Crystal, System, Method, Remark, Ligand uptake energy (negative = exothermic) [eV]
"fluorinated α-Al2O3(0001), with 15.3 F per nm²", "reaction Al(acnac)* + F* + Hacnac(g) → Al(acnac)2* + HF(g) (acnac = 4-iminopent-2-en-2-olate) at a top Al atom (originally bonded to 3 O and 3 F), 1.37 nm² cell", RPBE//r2SCAN+rVV10, not checked against measurements; a state may be metastable; crowded by its periodic images, 0.55
"β-Ga2O3 (010), clean surface", "reaction Ga(CH3COO)2* + CH3COOH(g) → Ga(CH3COO)3* + H* (on O) at a top Ga atom (originally bonded to 3 O), A = 1.37 nm² per surface cell", rev-vdW-DF2//r2SCAN+rVV10, "not checked against measurements; a state may be metastable; the surface is metastable, as it has a lower form", -1.77
"fluorinated monoclinic HfO2(-111), with 18.3 F per nm²", "reaction Hf* + F* + Sn(acac)2(g) → Hf(acac)* + SnF(acac)(g) at a top Hf atom (originally bonded to already come out onto the surface, 6.3 Å from its site, and has 6 F), in a rebuilt form of the surface, 1.31 nm² cell", RPBE//r2SCAN+rVV10, "not checked against measurements; the surface has many rebuilt forms, and lower ones may exist; the surface is metastable, as it has a lower form", -0.11
non-crystalline HfF4, "reaction Hf(OCH3)* + F* + CH3OH(g) → Hf(OCH3)2* + HF(g) at a top Hf atom (originally bonded to 6 F), A = 1.39 nm² per surface cell", r2SCAN+rVV10, not checked against measurements; one site of one small amorphous model, 0.07